Computed values

barium iron niobate (space group No. 123) was studied in DFT (r2SCAN) (remark: not the ground state), where its formation energy equals -2.8 eV per atom.